C13H10N4Te5 (space group C2), (010) biaxial strain, ε = -0.75% by RS-DDH -> computed lowest direct band-gap energy E_dir 2.595 eV
calcium technetium fluoride CaTcF6 (space group P312) by PET-MAD-S 1.6 (machine-learned potential) -> single-crystal elastic constant C44 30.40 GPa, polycrystalline Poisson's ratio ν (Hill average) 0.328, isotropic aggregate VP 3.812 km/s, transverse elastic wave velocity in the polycrystal 1.928 km/s, Debye temperature from elastic constants 263.5 K
ordered In0.6Al0.4Sb0.4As0.6 (space group Imm2), (010) biaxial strain, ε = +2% by DFT (r2SCAN) -> elastic strain energy 7.970 meV atom⁻¹, mean biaxial stress (tension positive) 2.206 GPa
RuCu4Al5 (space group C2/m) by hybrid DFT (HSE06) -> computed VBM–CBM gap 0.00 eV
lanthanum nickel oxide La4NiO8 (space group Cmmm), uniaxial strain ∥ [001]: -1% by DFT (r2SCAN) -> V/N 13.7 A^3/atom
ordered CaZnS1.5Se0.5 (space group P3m1) by HSE03 -> computed lowest direct band-gap energy E_dir 2.356 eV
Hf3VS4Se4 (space group P-3m1) by rev-vdW-DF2 -> V/N 22.3 A^3/atom
lutetium fluoride LuF3 (space group P6_3/m) by PET-OMat-S+D3(BJ) (machine-learned potential) -> G_VRH 44.01 GPa, Young's modulus (Voigt–Reuss–Hill average) 112.6 GPa, single-crystal elastic constant C11 119.1 GPa, single-crystal elastic constant C12 62.15 GPa, single-crystal elastic constant C13 55.11 GPa, single-crystal elastic constant C33 195.1 GPa
NbAlW2Ru4Co8 (space group I4mm) by SevenNet-l3i5 (machine-learned potential) -> single-crystal elastic constant C44 107.0 GPa, polycrystalline Poisson's ratio ν (Hill average) 0.382, isotropic aggregate VP 5.325 km/s, transverse elastic wave velocity in the polycrystal 2.330 km/s, Debye temperature from elastic constants 335.8 K
lutetium bromide Lu2Br5 (space group P2_1/m) by r²SCAN+SOC (remark: doubtful: the average over energy may be far from the value at the Fermi level itself, and can even change the other way) -> average DOS within approximately ±0.4 eV of the Fermi level 0.362 states/eV per atom
Pd2AuAl (space group P4/mmm) by AM05 (remark: without LO-TO splitting) -> top zone-centre optical mode 330 cm⁻¹
ordered Cu2NiSi0.5Ge0.5O5 (space group Cm), uniaxial strain ∥ [001]: +2.25% by hybrid DFT (HSE06) -> computed VBM–CBM gap 2.95 eV
C6Al2Cl10N2S4 (space group P-1), under 0.5 GPa by BEEF-vdW -> computed VBM–CBM gap 0.82 eV
C8H20Cu2I2N4S4 (space group P-1), at 0.5 GPa by rVV10 -> computed VBM–CBM gap 1.94 eV
ordered Cd0.5Hg0.5Te0.75S0.25 (space group P1), uniaxial strain ∥ [001]: -2% by mBEEF -> elastic strain energy 1.135 meV atom⁻¹, applied uniaxial stress (σ > 0 for tension) -0.506 GPa
zirconium tantalum tin selenide ZrTa2SnSe8 (space group P2/m), uniaxial strain ∥ [010]: -2% by hybrid DFT (HSE06) -> computed VBM–CBM gap 0.00 eV